Calculated properties

We ran r2SCAN+rVV10 on ordered Co₂Hf₀.₅Zr₀.₅Si₂ (Cmmm, #65) and found that its density of states within about 0.2 eV of the Fermi energy is 0.435 states/eV per atom.